CsAlTe2 (space group C2/c, monoclinic) by AM05 => heat of formation -0.80 eV per atom